First-principles data

At the DFT (r2SCAN) level, K3OsBr2F6 (C2/m) shows an Os spin moment magnitude (with SOC) of 1.37 Bohr magnetons.